Calculations on Ta(NH)Cl$_4$* on the N-terminated ε-TaN(10$\bar{1}$1) surface with RPBE//rev-vdW-DF2 (remark: the same calculation in rev-vdW-DF2 missed its lab check; a bond is so stretched that an adsorbate may be little more than its pieces; some starts fell apart, so it may be short-lived) yield a formation energy (against Ta(s), HCl(g), NH3(g) and H2(g)) of -6.24 eV. With rev-vdW-DF2, we obtain for Ni(CH2CHCH)Cp adsorbed on Ni(111) (remark: this method missed its lab check) a formation energy (against Ni(s), CH4(g) and H2(g)) of 7.66 eV. With DD-PBE0, we obtain for a single water molecule incorporated molecularly or as two hydroxyl groups in amorphous indium gallium zinc oxide (In:Ga:Zn = 1:2:1) (at a site beside a void where it rests at charge 0 as two hydroxyls, with O bonded to Ga at 1.88 Å, Ga at 1.90 Å, and O bonded to Ga at 1.98 Å, Ga at 2.00 Å, Fermi level at the conduction band minimum, against water vapour) (remark: a learned potential made the glass; not checked against measurements, and a related check on crystals missed; without dispersion; one site in one model) a formation energy (charge 0) of -1.14 eV. Calculations on CH$_3$C(C)C(CH)O* on Ru(0001) with rev-vdW-DF2 (remark: this method missed its lab check) yield a formation energy (against CH4(g), H2O(g) and H2(g)) of 4.47 eV. Calculations on F on O's site in amorphous InGaZnO4 (at an O site originally bonded to Ga at 1.86 Å, Zn at 1.97 Å, In at 2.21 Å, Fermi level at the conduction band minimum, against ½F2 and ½O2) with HSE06 (relaxed in HSE06) (remark: a learned potential made the glass; not checked against measurements; one site in one model; includes a lasting rearrangement of the glass) yield a formation energy (charge -1) of 0.88 eV. Calculations on nitrogen incorporated in place of oxygen in an amorphous oxide of In, Ga and Zn in the atomic ratio 2:1:2 (O site, pre-defect bonds 1.93/1.93 Å to Zn and 2.16/2.22 Å to In, E$_F$ = E$_C$, vs. ½N$_2$ and ½O$_2$) with HISS (remark: a learned potential made the glass; not checked against measurements, and a related check on crystals missed; one site in one model) yield a formation energy (charge +1) of 6.73 eV and a formation energy (charge -1) of 3.73 eV. Calculations on SiCl2SiCl3 adsorbed on Si-terminated tetragonal MoSi2(112) precovered with 3.2 CH per nm² (1.24 nm² of surface per periodic cell) with optB88-vdW//rev-vdW-DF2 (remark: the same calculation in rev-vdW-DF2 missed its lab check on clean surfaces) yield a formation energy (against HCl(g), SiH4(g) and H2(g)) of -5.83 eV and a change in adsorption energy from the clean surface (positive if weaker) of -0.22 eV. Calculations on SiH$_2$Br* on Mo(110) with r2SCAN+rVV10//rev-vdW-DF2 (remark: the same calculation in rev-vdW-DF2 missed its lab check; some starts fell apart, so it may be short-lived) yield a formation energy (against SiH4(g), HBr(g) and H2(g)) of -3.27 eV. With r2SCAN+rVV10//rev-vdW-DF2, we obtain for Ti(cyclo[CCHCHCHCH])Cl3 adsorbed on Si-terminated TiSi(210) (axes b < c < a) (remark: the same calculation in rev-vdW-DF2 missed its lab check; a bond is so stretched that an adsorbate may be little more than its pieces) a formation energy (against Ti(s), CH4(g), HCl(g) and H2(g)) of -0.46 eV. Calculations on an O vacancy in amorphous Ga-Zn oxide (Ga:Zn = 1:1) (mean over sites, Fermi level at the conduction band minimum, against ½O2) with r2SCAN (remark: a learned potential made the glass; not checked against measurements) yield a formation energy (charge +2) of 4.23 eV and a formation energy (charge 0) of 3.92 eV. Calculations on HCOO* on Cu(111) with RPBE//rev-vdW-DF2 (remark: the same calculation in rev-vdW-DF2 missed its lab check) yield a formation energy (against H2O(g), CH4(g) and H2(g)) of 2.17 eV. Calculations on SiF on Si-terminated C54-TiSi$_2$(111) with r2SCAN+rVV10//rev-vdW-DF2 (remark: the same calculation in rev-vdW-DF2 missed its lab check) yield a formation energy (against HF(g), SiH4(g) and H2(g)) of -1.14 eV.